Formula  Space group  Method  Result
Sr8V6O19  C2  r2SCAN+U and HSE06  elastic constant (C44) 71.1 GPa; elastic constant (C55) 80.4 GPa; elastic constant (C66) 70.5 GPa; elastic constant (C15) 1.0 GPa; elastic constant (C25) 3.5 GPa; elastic constant (C35) 1.1 GPa
Ca2ZnN2  I4/mmm  r2SCAN  rms displacement at 298 K (Ca, c) 0.078 Å; rms displacement at 298 K (Ca, perpendicular to c) 0.080 Å; rms displacement at 298 K (Zn, c) 0.070 Å; rms displacement at 298 K (Zn, perpendicular to c) 0.091 Å; rms displacement at 298 K (N, c) 0.077 Å; rms displacement at 298 K (N, perpendicular to c) 0.089 Å